{"compound": "interstitial molecular O2 in amorphous In-Ga-Zn-O with In:Ga:Zn of 3:1:2", "method": "HISS", "remark": "a learned potential made the glass; not checked against measurements, and a related check on crystals missed", "standard deviation over sites beside voids of the transition level (0/-2) [eV]": 0.39, "standard deviation over sites beside voids of the transition level (0/-1) [eV]": 0.63, "standard deviation over sites beside voids of the transition level (-1/-2) [eV]": 0.43}
{"compound": "monoclinic HfO2 (hafnium(IV) oxide)", "space_group": "#14", "system": "baddeleyite structure, axes a < b < c, β = 100°, in shear on (101) along [010], other stresses relaxed", "method": "r²SCAN", "stiffness of the softest long-wavelength acoustic wave (at 15.8% shear strain) [GPa]": 20.8}